Task: estimate the DFT-PBEsol result for trigonal RuIrPbO6 (P312, trigonal) (at 8 GPa).
Answer: density of states within about 0.2 eV of the Fermi energy 0.549 states/eV per atom, spin polarisation near the Fermi level 36.22 % and largest local magnetic moment (spin contribution) 0.574 μB

Q: What does optB88-vdW give for tetragonal Sc3PdGa2 (P4/mmm, tetragonal)?
A: The density of states within about 0.2 eV of the Fermi energy is 0.483 states/eV per atom.

Q: What does DFT-r2SCAN give for orthorhombic Ta2HfAsP2 (Amm2, orthorhombic)?
A: The density of states within about 0.2 eV of the Fermi energy is 0.591 states/eV per atom, the directionally averaged bare plasma frequency is 3.176 eV and the product of resistivity and electron mean free path, averaged over directions is 17.76 10⁻¹⁶ Ω m².

Task: estimate the DFT-HSE06 result for trigonal Ge3C (P-3m1, trigonal) (at the lattice parameters of Si3C).
Answer: density of states within about 0.2 eV of the Fermi energy 0.132 states/eV per atom

Task: estimate the DFT (LDA) result for SnPtSe4 (P2/m).
Answer: density of states within about 0.2 eV of the Fermi energy 0.382 states/eV per atom

Task: estimate the DFT-HSE06 result for hexagonal Ti2S (P6_3/mmc, hexagonal) (at the lattice parameters of Hf2S).
Answer: density of states within about 0.2 eV of the Fermi energy 0.460 states/eV per atom

Q: What does HSEsol give for rhombohedral Sr2Pd3In (R-3m, rhombohedral) (at the lattice parameters of Ca2Pd3In)?
A: The density of states within about 0.2 eV of the Fermi energy is 0.335 states/eV per atom.

Q: What does optB86b-vdW give for hexagonal Sr2Al3Ge (P-6m2, hexagonal)?
A: The density of states within about 0.2 eV of the Fermi energy is 0.476 states/eV per atom.

Q: What does r2SCAN+SOC give for trigonal BaAlZn2Ga2 (P-3m1, trigonal) (remark: doubtful)?
A: The density of states within about 0.2 eV of the Fermi energy is 0.448 states/eV per atom.

Task: estimate the TM result for rhombohedral WZrTe4 (R3m, rhombohedral).
Answer: density of states within about 0.2 eV of the Fermi energy 0.300 states/eV per atom

Task: estimate the SCAN result for hexagonal ZrCuSn (P6_3mc, hexagonal).
Answer: density of states within about 0.2 eV of the Fermi energy 0.337 states/eV per atom

Task: estimate the OFR2 result for Ba2Mg3In (R-3m).
Answer: density of states within about 0.2 eV of the Fermi energy 0.834 states/eV per atom

Task: estimate the optPBE-vdW result for CaAuAs (P-6m2) (+3% uniaxial strain along [1-100]).
Answer: density of states within about 0.2 eV of the Fermi energy 0.256 states/eV per atom, Fermi velocity averaged over the Fermi surface 3.890 10⁵ m/s, strain energy per atom 4.083 meV atom⁻¹ and uniaxial stress (tension positive) 1.763 GPa

Task: estimate the DFT-HSE06 result for cubic ScAgSn (F-43m, cubic).
Answer: density of states within about 0.2 eV of the Fermi energy 0.092 states/eV per atom

Q: What does DFT-PBEsol give for Pb2Ge2PAs3 (C2)?
A: The density of states within about 0.2 eV of the Fermi energy is 0.128 states/eV per atom.

Task: estimate the DFT (LDA) result for orthorhombic ordered Ti0.75Zr0.25 (Pmm2, orthorhombic).
Answer: density of states within about 0.2 eV of the Fermi energy 1.261 states/eV per atom and Fermi velocity averaged over the Fermi surface 2.195 10⁵ m/s

Task: estimate the SCAN result for cubic CuZnIn (F-43m, cubic).
Answer: density of states within about 0.2 eV of the Fermi energy 0.312 states/eV per atom and Fermi velocity averaged over the Fermi surface 13.40 10⁵ m/s

Q: What does DFT-PBEsol give for monoclinic ordered SrCd2Al0.5In0.5Si (C2, monoclinic)?
A: The density of states within about 0.2 eV of the Fermi energy is 0.229 states/eV per atom.

Q: What does optB88-vdW give for tetragonal HfV2N (P4/nmm, tetragonal) (at the lattice parameters of HfTa2N)?
A: The density of states within about 0.2 eV of the Fermi energy is 1.045 states/eV per atom, the spin polarisation near the Fermi level is 14.85 % and the largest local magnetic moment (spin contribution) is 0.994 μB.

Task: estimate the DFT (LDA) result for SrRhGe2Si (I4mm).
Answer: density of states within about 0.2 eV of the Fermi energy 0.342 states/eV per atom

Q: What does DFT-r2SCAN give for orthorhombic TiMo5 (Cmmm, orthorhombic)?
A: The density of states within about 0.2 eV of the Fermi energy is 0.540 states/eV per atom.

Q: What does WC give for rhombohedral Zr2AlC (R3m, rhombohedral)?
A: The density of states within about 0.2 eV of the Fermi energy is 0.371 states/eV per atom and the Fermi velocity averaged over the Fermi surface is 4.480 10⁵ m/s.

Q: What does DFT (LDA) give for orthorhombic ZrTa2C (Cmmm, orthorhombic) ((001)-plane biaxial strain: +2%)?
A: The density of states within about 0.2 eV of the Fermi energy is 0.535 states/eV per atom, the Fermi velocity averaged over the Fermi surface is 3.379 10⁵ m/s, the strain energy per atom is 17.05 meV atom⁻¹ and the direction-averaged in-plane stress σ_ip (positive for tension) is 8.447 GPa.

Task: estimate the PBEsol+D3(BJ) result for monoclinic KO2F2 (C2/m, monoclinic).
Answer: density of states within about 0.2 eV of the Fermi energy 0.633 states/eV per atom

Task: estimate the DFT-HSE06 result for rhombohedral tantalum monophosphide (R3m, rhombohedral).
Answer: density of states within about 0.2 eV of the Fermi energy 0.335 states/eV per atom and Fermi velocity averaged over the Fermi surface 4.511 10⁵ m/s

Task: estimate the mBEEF result for tetragonal MoTa2NbC4 (P4/mmm, tetragonal).
Answer: density of states within about 0.2 eV of the Fermi energy 0.363 states/eV per atom

Task: estimate the r2SCAN-L result for rhombohedral V2CoC (R3m, rhombohedral).
Answer: density of states within about 0.2 eV of the Fermi energy 0.866 states/eV per atom, Fermi velocity averaged over the Fermi surface 1.946 10⁵ m/s, spin polarisation near the Fermi level -5.16 % and largest local magnetic moment (spin contribution) 0.993 μB

Task: estimate the DFT-HSE06 result for orthorhombic distrontium copper trioxide (Immm, orthorhombic) ((001)-plane biaxial strain: +1.2%).
Answer: density of states within about 0.2 eV of the Fermi energy 0.087 states/eV per atom, strain energy per atom 2.229 meV atom⁻¹ and direction-averaged in-plane stress σ_ip (positive for tension) 2.002 GPa

Q: What does DFT (LDA) give for TiCu2Al (P4mm)?
A: The density of states within about 0.2 eV of the Fermi energy is 0.651 states/eV per atom and the Fermi velocity averaged over the Fermi surface is 3.592 10⁵ m/s.

Q: What does DFT-HSE06 give for WVCSi (Pmm2)?
A: The density of states within about 0.2 eV of the Fermi energy is 0.346 states/eV per atom and the Fermi velocity averaged over the Fermi surface is 3.820 10⁵ m/s.

Q: What does SG4 give for Sr2N2Cl (C2/c)?
A: The density of states within about 0.2 eV of the Fermi energy is 0.441 states/eV per atom.

Q: What does DFT-PBEsol give for Ta5C2Ge2Sn (R3m)?
A: The density of states within about 0.2 eV of the Fermi energy is 0.681 states/eV per atom.